Computed values

clean (110) facet of W, reaction Hf(NMe2)4 → C8H23HfN4* + H* (by C-H scission; Hf(NMe2)4 = tetrakis(dimethylamido)hafnium) at a full inhibitor layer of hexafluoroacetylacetone (enol) (bound by Hhfac → C5HO2F6* + ½ H2; 2.0 per nm²), less one molecule per cell,, 1.48 nm² periodic slab model / r2SCAN+rVV10 (remark: not checked against measurements) / E<sub>TS</sub> − E(separated reactants): -1.12 eV / E<sub>a</sub> from the adsorbed state: 0.32 eV / shift of the transition-state energy by the inhibitor, inhibited less uninhibited surface, each at its best site: 2.50 eV / ΔE<sub>rxn</sub> (separated reactants → adsorbed products): -2.87 eV
amorphous In-Ga oxide (In:Ga = 1:5), O atom (bonded to 1 In and 2 Ga; 2.77 Å from the defect) at an O vacancy holding one H (charge -1; as H on metal; the missing O was bonded to 1 In and 3 Ga; nearest metals Ga at 1.5 Å, Ga at 2.1 Å, Ga at 2.1 Å, In at 2.3 Å and In at 3.5 Å) / HSE06 on r2SCAN geometries (remark: such values missed their lab check; a learned potential made the glass; metals trap two of the electrons, and in HSE06 such forms are almost never as stable as charge +1) / ¹⁷O quadrupole coupling C_Q (eQV_zz/h): 5.28 MHz
perovskite SrHfO<sub>3</sub> with 1 substitutional Ca_Hf and 1 V_O in 8 formula units, most favorable arrangement found, cell and ions relaxed, space group P1, referred to pseudo-cubic axes a ≤ b ≤ c / r2SCAN+rVV10 (remark: not checked against measurements; includes local shifts around the defects) / mean Hf polar displacement along the a axis: 0.033 Å / mean Hf polar displacement ⟨u<sub>b</sub>⟩: 0.007 Å / average polar displacement of Hf along c: 0.008 Å / ionic polarization P<sub>ion</sub> (nominal charges): 4.9 μC cm⁻²
hydroxylated α-cristobalite SiO<sub>2</sub>(101) with 4.9 single silanols per nm², reaction Hf-O-H* + SiMe3(NMe2) → Hf-O-SiMe3* + HNMe2 (next cycle's ligand exchange; following O-H* + HfCl4 → O-HfCl3* + HCl and then O-HfCl3* + H2O → O-HfCl2(OH)* + HCl and then O-HfCl2(OH)* + H2O → O-HfCl(OH)2* + HCl and then O-HfCl(OH)2* + H2O → O-Hf(OH)3* + HCl; the grafted Hf is bonded to one O and one OH of the surface), 1.63 nm² simulation cell / r2SCAN+rVV10 / Si-O bond length of the newly formed bond in the product: 1.66 Å
gas-phase reaction Si(NMe2)3(OiPr) → Si(NMe2)3 + OiPr / a collision-limit estimate on CCSD(T)//PBE0-D3(BJ) (remark: not checked against measurements) / upper limit of log10 k∞ (k∞ in s⁻¹) at 200 °C: -36.5 / upper limit of log10 k∞ (k∞ in s⁻¹) at 300 °C: -26.4 / upper limit of log10 k∞ (k∞ in s⁻¹) at 400 °C: -19.4
amorphous phase of In-Ga-Zn-O with 1:4:1 cation stoichiometry, H atom (neighbours Ga at 1.58 Å (which has 4 O); nearest O at 2.69 and 2.77 Å) at an O vacancy holding one H (charge +1; as H on metal; the missing O was bonded to 1 In and 2 Ga; nearest metals Ga at 1.9 Å, In at 2.5 Å, Ga at 2.9 Å, Ga at 2.9 Å and Ga at 3.3 Å) / HSE06 on r2SCAN geometries (remark: such values missed their lab check, which had only other elements; a learned potential made the glass) / ²H NMR quadrupolar coupling parameter C_Q: 0.074 MHz / electric field gradient asymmetry parameter: 0.07
noncentrosymmetric orthorhombic Pca2₁ polymorph of Hf<sub>0.5</sub>Zr<sub>0.5</sub>O<sub>2</sub>, (111) film, ε<sub>xx</sub> = ε<sub>yy</sub> = -3%, single SQS cell (Hf<sub>16</sub>Zr<sub>16</sub>O<sub>64</sub>) / HSE06 on r2SCAN+rVV10 geometries (remark: not checked against measurements) / calculated electronic band gap: 5.72 eV
acid dissociation [MoO(O<sub>2</sub>)<sub>2</sub>(H<sub>2</sub>O)<sub>2</sub>] ⇌ [MoO(O<sub>2</sub>)<sub>2</sub>(OH)(H<sub>2</sub>O)]⁻ + H⁺ in water, ligand, in any protonation state: peroxide / PBE0-D3(BJ)/SMD//B3LYP-D4 with 12 explicit outer waters (remark: the same calculation in ωB97M-V/SMD missed its lab check; the method's mean absolute error on like measurements is 2.2 log units) / ionisation constant pKa at 25 °C: 2.0
non-ferroelectric orthorhombic HfO<sub>2</sub> with Pbcn symmetry, in-plane cell vectors of the polar phase's (011) plane scaled by +1% biaxial strain, own orientation of lowest energy / r2SCAN+rVV10 / average Bader charge per Hf atom: 2.74 e / average Bader charge per O atom: -1.37 e
a-Al<sub>2</sub>O<sub>3</sub> (7.2 OH/nm²), reaction [C2H5O]* + Hf(NMe2)4 → NMe2* + [C2H5O]Hf(NMe2)3 (Hf(NMe2)4 = tetrakis(dimethylamido)hafnium) at a full inhibitor layer of ethanol (bound by EtOH + OH* → C2H5O* + H2O; 5.4 per nm²), 1.11 nm² periodic slab model / rev-vdW-DF2//r2SCAN+rVV10 (remark: not checked against measurements; from a constrained structure, not a true saddle; one patch of a glass that a learned potential made; the products lie above the transition state; the slab has a lower form) / E<sub>TS</sub> − E(separated reactants): 0.53 eV
sulfur atom replacing oxygen in a free-standing SnO monolayer / r2SCAN+rVV10 (remark: such values missed their lab check) / (0/1+) CTL above the VBM: -0.12 eV / (0/1+) CTL below the CBM: 3.54 eV / (+1/0) charge transition level relative to the vacuum level: -5.97 eV / (1-/0) CTL above the VBM: 2.87 eV / (1-/0) CTL below the CBM: 0.54 eV / (0/-1) charge transition level relative to the vacuum level: -2.98 eV
non-polar orthorhombic (Pbcn) HfO2 with Al on 6.25% of the cation sites and Ta on 6.25% of the cation sites, stress-free, one quasi-random Hf28Al2Ta2O64 cell / r2SCAN+rVV10 / volume per cation site: 35.59 Å³
amorphous In-Zn oxide (In:Zn = 1:2), In atom (neighbours O at 2.07, 2.07, 2.09 and 2.14 Å; nearest metal Zn at 3.12 Å; 2.29 Å from the defect) at an O vacancy (charge +1; the missing O was bonded to 2 In and 1 Zn; nearest metals Zn at 1.7 Å, In at 1.8 Å, In at 2.3 Å, In at 3.3 Å and Zn at 3.6 Å) / HSE06 on r2SCAN geometries (remark: not checked against measurements; a learned potential made the glass; this method's Ga and In couplings were 30 to 70% too small in two measured radicals; the isotropic part lacks core polarization; this form is never the stable one in HSE06) / isotropic ¹¹⁵In HFCC: 58.0 MHz / A<sub>min</sub>(¹¹⁵In) (hyperfine principal value of smallest magnitude): 53.0 MHz / second-strongest principal hyperfine coupling to the indium-115 nucleus: 53.9 MHz / largest-magnitude eigenvalue of the In-115 hyperfine matrix: 67.1 MHz
Cu<sub>2</sub>O(100) with 5.6×10¹⁴ cm⁻² bridging OH (copper native oxide model), reaction C2H5O* + H2 → EtOH + H* at a full inhibitor layer of ethanol (bound by EtOH + OH* → C2H5O* + H2O; 5.6 per nm²), A = 1.43 nm², P = 10 Pa / transition-state theory on optB88-vdW//r2SCAN+rVV10 (remark: r2SCAN+rVV10 missed its lab check on layers' densities and losses) / base-10 logarithm of the per-site net rate in s⁻¹ at 150 °C, assuming no competing reactions: -12.2 / base-10 logarithm of the per-site net rate in s⁻¹ at 250 °C, assuming no competing reactions: -9.3 / base-10 logarithm of the per-site net rate in s⁻¹ at 350 °C, assuming no competing reactions: -7.4 / base-10 logarithm of the per-site net rate in s⁻¹ at 450 °C, assuming no competing reactions: -6.0
H-terminated Si<sub>0.5</sub>Ge<sub>0.5</sub>(100)-(2×1) (one H per dimer atom), surface Ge atom (bonded to H and 2 Ge, and to Ga of the adsorbate; 0.2 Å above the adsorbate-free surface's top heavy atom) beside reacted GaMe3 (split into C2H6Ga (on Ge) and CH3 (on Si)), surface coverage 0.82 nm⁻² / r2SCAN+rVV10 (remark: one random arrangement of the alloy; other products may be lower) / Ge-H bond distance: 1.55 Å / smallest bonded Ge–Ge distance: 2.44 Å / Ge-Ge bond length (max): 2.46 Å / distance from surface Ge to the bonded Ga atom of the adsorbate: 2.44 Å
gaseous BMe2(NMe2), name: (dimethylamino)dimethylborane / r2SCAN-D4//ωB97X-D3(BJ) (remark: this method's mean absolute error is over its lab check's limit) / vertical ionization potential: 8.71 eV
gaseous W(OH)3, name: trihydroxotungsten / PBE0-D3(BJ)//ωB97X-D3(BJ) (remark: not checked against measurements; a ground state's spin is unsure) / vertical ionization potential: 7.70 eV / adiabatic ionisation potential (AIP): 6.46 eV / EA_v: 0.59 eV / adiabatic electron affinity E<sub>ea</sub>: 0.75 eV
freestanding (010)-oriented ZrO<sub>2</sub> thin film 6 cation layers thick, cut from the ferroelectric orthorhombic Pca2_1 phase, pristine surfaces, 2×1 in-plane supercell, bulk polarization along c / r2SCAN+rVV10 (remark: not checked against measurements; the k-mesh can miss a band edge) / ionisation energy (mean of both faces): 7.99 eV / EA (average of both surfaces): 3.94 eV / calculated electronic band gap (counting any surface states): 4.05 eV
an isolated pair of neutral Ne and Au atoms, lowest electronic state found, head-on collision, by centre-of-mass energy / scalar-relativistic Hartree-Fock (remark: not checked against measurements) / distance of closest approach at 1000 eV: 0.529 Å / distance of closest approach at 3000 eV: 0.3613 Å
free pair of neutral titanium and technetium atoms, head-on approach along the lowest potential curve found, at the stated c.m. energy / scalar-relativistic MP2 (remark: not checked against measurements; less sure, as one determinant describes the pair poorly) / distance of closest approach at 300 eV: 0.796 Å
rupture of the Si–Si bond in Si(SiH<sub>3</sub>)<sub>2</sub>(OH)-SiH<sub>3</sub> (a cluster representing silicon) by hydrolysis in aqueous medium with H<sub>3</sub>PO<sub>4</sub> as promoter, extra explicit H2O: 3, etchant: 1 mol/L, pathway: direct, no adduct / LC-ωPBE-D3(BJ)/SMD//B3LYP-D4 (remark: this method missed its lab check) / activation free energy at 25 °C (largest rise from the reactants or any earlier minimum): 135.8 kJ/mol / log10 of the per-bond transition state theory rate in s⁻¹ at 25 °C in 1 M etchant: -11.0
the gas-phase dissociative electron attachment e⁻ + SiMeF → SiMe⁻ + F / PBE0-D3(BJ)//ωB97X-D3(BJ) (remark: not checked against measurements) / thermodynamic threshold (T = 0 K): 5.20 eV
bare GaN(10-10), ordered monolayer of the thiol C12H26S (R-SH → RS* + H*, R = dodecyl, H* on a surface anion), 2.43 molecules per nm², 2 per cell / rev-vdW-DF2 (remark: this kind of calculation missed its lab check; such tilts were far too large) / mean polar angle of the tail axes w.r.t. the surface normal: 63.5 °
the reaction SiCl3F* → SiCl2F* + Cl* on Si-terminated Mo5Si3(110) / optB88-vdW//rev-vdW-DF2 (remark: not checked against measurements) / ΔE<sub>rxn</sub> (species adsorbed separately): -1.45 eV